Calculated properties

[r²SCAN] WFe3Pt12 (space group P4/mmm): principal component of the electric field gradient at the tungsten site = 3.33 ×10²¹ V/m², W quadrupolar asymmetry parameter ηQ = 0.16
[r²SCAN+rVV10] NaTlMgI4 (space group P21/m): principal component of the electric field gradient at the magnesium site = 0.49 ×10²¹ V/m², Mg quadrupolar asymmetry parameter ηQ = 0.24, magnitude of the Mg quadrupole coupling constant = 2.35 MHz, maximum magnesium nuclear quadrupole resonance (NQR) frequency = 0.696 MHz
[r²SCAN] Ca3SiO4Cl2 (space group P21/c): principal component of the electric field gradient at the silicon site = 1.82 ×10²¹ V/m², Si quadrupolar asymmetry parameter ηQ = 0.32
[r²SCAN] Mg₃MnN₄ (space group Pmn2₁, orthorhombic): principal component of the electric field gradient at the manganese site = -1.76 ×10²¹ V/m², Mn quadrupolar asymmetry parameter ηQ = 0.39, magnitude of the Mn quadrupole coupling constant = 14.1 MHz, maximum manganese nuclear quadrupole resonance (NQR) frequency = 4.10 MHz
[r²SCAN] Ti₃WC₄ (space group R3̄m, rhombohedral): principal component of the electric field gradient at the tungsten site = -11.1 ×10²¹ V/m², W quadrupolar asymmetry parameter ηQ = 0.00
[r²SCAN] RhAu₅ (space group Amm2, orthorhombic): principal component of the electric field gradient at the rhodium site = 6.55 ×10²¹ V/m², Rh quadrupolar asymmetry parameter ηQ = 0.00
[r²SCAN] LuTa₃O₉ (space group Pnma, orthorhombic): principal component of the electric field gradient at the lutetium site = 14.3 ×10²¹ V/m², Lu quadrupolar asymmetry parameter ηQ = 0.63, magnitude of the Lu quadrupole coupling constant = 1206 MHz, maximum lutetium nuclear quadrupole resonance (NQR) frequency = 247 MHz
[r²SCAN] ThCr₂B₆ (space group Immm, orthorhombic): principal component of the electric field gradient at the thorium site = 44.3 ×10²¹ V/m², Th quadrupolar asymmetry parameter ηQ = 0.29, magnitude of the Th quadrupole coupling constant = 3330 MHz, maximum thorium nuclear quadrupole resonance (NQR) frequency = 983 MHz, principal component of the electric field gradient at the chromium site = 5.75 ×10²¹ V/m², Cr quadrupolar asymmetry parameter ηQ = 0.51
[r²SCAN+rVV10] KAgSiAs₂ (space group Cmme, orthorhombic): principal component of the electric field gradient at the potassium site = 0.054 ×10²¹ V/m², K quadrupolar asymmetry parameter ηQ = 0.12, magnitude of the K quadrupole coupling constant = 0.079 MHz, maximum potassium nuclear quadrupole resonance (NQR) frequency = 0.040 MHz, principal component of the electric field gradient at the silver site = -21.1 ×10²¹ V/m², Ag quadrupolar asymmetry parameter ηQ = 0.34
[r²SCAN+rVV10] Ra₃GaN₃ (space group P6₃/m, hexagonal): principal component of the electric field gradient at the radium site = 44.6 ×10²¹ V/m², Ra quadrupolar asymmetry parameter ηQ = 0.06, principal component of the electric field gradient at the gallium site = 19.1 ×10²¹ V/m², Ga quadrupolar asymmetry parameter ηQ = 0.00, magnitude of the Ga quadrupole coupling constant = 78.9 MHz, maximum gallium nuclear quadrupole resonance (NQR) frequency = 39.4 MHz
[r²SCAN] Bi₂CrO₆ (space group P4₂/mnm, tetragonal): principal component of the electric field gradient at the bismuth site = 12.9 ×10²¹ V/m², Bi quadrupolar asymmetry parameter ηQ = 0.98, magnitude of the Bi quadrupole coupling constant = 132 MHz, maximum bismuth nuclear quadrupole resonance (NQR) frequency = 20.1 MHz, principal component of the electric field gradient at the chromium site = -1.98 ×10²¹ V/m², Cr quadrupolar asymmetry parameter ηQ = 0.07
[r²SCAN] Mn₅Co₆Si (space group Immm, orthorhombic): principal component of the electric field gradient at the silicon site = 0.15 ×10²¹ V/m², Si quadrupolar asymmetry parameter ηQ = 0.73